transition-state theory on r2SCAN+rVV10 run on SiOCH model surface of methylated a-SiO2 (2.8 Si-CH3/nm², 1.4 OH/nm²), reaction O-H* + MoO2Br2 → O-MoO2Br* + HBr, 1.45 nm² surface unit cell, gas-phase pressure of 10 Pa (remark: this method missed its lab check on sticking probabilities; one patch of a glass that a learned potential made; the slab may have a lower form) finished: log10 of the net rate per site in s⁻¹, ignoring competing reactions (150 °C) = -2.6, log10 of the net rate per site in s⁻¹, ignoring competing reactions (250 °C) = -2.4, log10 of the net rate per site in s⁻¹, ignoring competing reactions (350 °C) = -2.2, log10 of the net rate per site in s⁻¹, ignoring competing reactions (450 °C) = -2.0